Calculated properties

According to HSE03, the Cs2PbSn2Te4(0 1 0) surface [C2/m, no. 12] (8.8 Å film) has an ionisation energy of 4.71 eV.